Simulation summary

At the r2SCAN level, Y$_{15}$TaIr$_{12}$Au$_{4}$ [I4mm] shows an a-axis length of 6.842 Å and a c of 28.08 Å. According to r2SCAN, a gallium atom occupying a silicon lattice site in Mn5Si3-type Zr$_{5}$Si$_{3}$ (sublattice concentration 1/12) has an a-axis length of 8.004 Å, a c of 5.584 Å, a ⟨d$_{NN}$⟩ (dopant site, 11-fold coordination) of 2.953 Å and a volume change per atom of 0.448 %. According to PBEsol, a rhenium atom occupying a cobalt lattice site in TaCo$_{2}$ [Fd$\bar{3}$m] (sublattice concentration 1/16) has an a-axis length of 6.689 Å, a ⟨d$_{NN}$⟩ (dopant site, 6-fold coordination) of 2.395 Å and a volume change per atom of 2.065 %. At the r2SCAN level, GaAl7Sb8 [P3m1] shows an a-axis length of 4.350 Å and a c of 28.68 Å. At the r2SCAN level, a gallium atom occupying an aluminum lattice site (13-fold site) in beta-Mn$_{3}$Al$_{9}$Si (sublattice concentration 1/18) shows an a-axis length of 7.460 Å, a c of 7.700 Å, a ⟨d$_{NN}$⟩ (dopant site, 13-fold coordination) of 2.809 Å and a volume change per atom of 0.068 %. At the r2SCAN level, a germanium atom occupying an aluminum lattice site (site 2 of 3) in In$_{3}$Al$_{3}$P$_{5}$Sb [P3m1] (sublattice concentration 1/12) shows an a-axis length of 4.091 Å, a c of 20.28 Å, a ⟨d$_{NN}$⟩ (dopant site, 4-fold coordination) of 2.585 Å and a volume change per atom of 0.498 %. According to r2SCAN, a lead atom occupying a gallium lattice site (next to 3 As and 1 P) in ordered In$_{0.25}$Ga$_{0.75}$P$_{0.25}$As$_{0.75}$ [Pmm2] (sublattice concentration 1/12) has an a-axis length of 4.085 Å, a b lattice parameter of 8.180 Å, a c of 5.783 Å, a ⟨d$_{NN}$⟩ (dopant site, 4-fold coordination) of 2.742 Å and a volume change per atom of 3.027 %. According to r2SCAN, CoPt$_{2}$Cu [P4/mmm] has an a-axis length of 2.720 Å, a c of 7.241 Å, a ρ of 15.89 g/cm3, a mean NN distance of 2.634 Å and a shortest interatomic contact of 2.626 Å. At the r2SCAN level, a bromine atom occupying a selenium lattice site (5-fold site) in SrYAgSe$_{3}$ [Cmcm] (sublattice concentration 1/18) shows an a-axis length of 4.190 Å, a b lattice parameter of 13.85 Å, a c of 10.73 Å, a d$_{avg}$ (doped site to nearest atom) of 2.800 Å and a volume change per atom of 0.526 %. At the HSE06 level, MgAl2Te4 [C2] shows an a-axis length of 8.815 Å, a b lattice parameter of 11.79 Å, a c of 6.233 Å, a ρ of 4.266 g/cm3, a mean NN distance of 2.655 Å and a mean interatomic distance between aluminum and its 4 nearest neighbouring atoms of 2.630 Å. At the r2SCAN level, TiTaGe [P31m] shows an a-axis length of 6.862 Å and a c of 3.587 Å. According to r2SCAN, ZrTi3O8 [P-4m2] has an a-axis length of 3.836 Å and a c of 9.888 Å. At the r2SCAN level, Ti$_{5}$S$_{4}$ [I4/m] shows an a-axis length of 9.383 Å and a c of 3.364 Å. According to r2SCAN, ordered Sn$_{0.1875}$Si$_{0.3125}$Ge$_{0.5}$ [I$\bar{4}$] has an a-axis length of 5.765 Å and a c of 22.89 Å. At the r2SCAN level, a lutetium atom occupying a calcium lattice site in powellite (calcium molybdenum oxide) (12.5% Lu doping) shows an a-axis length of 5.204 Å, a c of 11.32 Å, a ⟨d$_{NN}$⟩ (dopant site, 8-fold coordination) of 2.335 Å and a volume change per atom of -1.436 %. According to r2SCAN, a platinum atom occupying a germanium lattice site in NbGe$_{2}$ (niobium digermanide) [P3$_{2}$12] (sublattice concentration 1/18) has an a-axis length of 4.972 Å, a c of 6.822 Å, a ⟨d$_{NN}$⟩ (dopant site, 10-fold coordination) of 2.767 Å and a volume change per atom of 0.461 %.